First-principles data

Calculations on Sc3GaO6 [R-3, No. 148] with r2SCAN yield a computed band gap of 5.0 eV.
With HSE06, we obtain for NaYCoWO6 [P21] a computed band gap of 3.7 eV.
Calculations on RbFeNbSe3 [P2_1/m, No. 11] with HSE06 yield a computed band gap of 0.7 eV.
With r²SCAN+rVV10, we obtain for RbLiMgSe2 [C2/m, No. 12] a computed band gap of 3.2 eV.
Calculations on Fe4Rh2Pd2Pt [C2/m, No. 12] with r2SCAN yield a computed band gap of 0.0 eV.
With r2SCAN, we obtain for Rb2K2OsO4 [C2/m, No. 12] a computed band gap of 0.9 eV.
Calculations on CuRh2Te4 [Fd-3m, No. 227] with HSE06 yield a computed band gap of 0.0 eV.
Calculations on V2O3F3 [P1, No. 1] with HSE06 yield a computed band gap of 2.8 eV.